Simulation summary

H interstitial near the amorphous Al2O3/bixbyite In2O3(001) interface, site 1.3 Å deep in the bixbyite In2O3 from interface 2, bound to 1 O (charge +1) or to 1 In (charge -1)
functional: TASK
remark: one site in one model; one charge is only metastable; its depth differs with its charge; the same calculation in HSE06 missed its lab check
transition level above valence band of bixbyite In2O3 (+1/-1): 3.40 eV